Task: estimate the HSE06 result for the V(In)-Hᵢ complex in bixbyite In₂O₃ (charge -1, spin 1/2, on the In site with 6 O at a mean 2.19 Å, about C1 symmetry, nucleus: In with 6 O at 2.09 to 2.21 Å, 2.18 Å from the atom with the most spin) (remark: this charge is never the stable one; the isotropic part lacks core polarization).
Answer: smallest-magnitude principal value of the ¹¹⁵In hyperfine tensor -98.4 MHz, A(¹¹⁵In) principal value (second largest in magnitude) -101 MHz and ¹¹⁵In HFC tensor principal value of greatest magnitude -109 MHz

Q: What does HSE06 give for Co(Ga) in InGaZnO₄ (space group P2/m, no. 10) (Ga and Zn ordered in rows, charge +1, spin 3/2, about Cs symmetry, nucleus: In with 6 O at 2.15 to 2.31 Å, 3.68 Å from the atom with the most spin) (remark: the ground state is unsure; the isotropic part lacks core polarization)?
A: The smallest-magnitude principal value of the ¹¹⁵In hyperfine tensor is 5.63 MHz, the A(¹¹⁵In) principal value (second largest in magnitude) is 5.94 MHz and the ¹¹⁵In HFC tensor principal value of greatest magnitude is 6.51 MHz.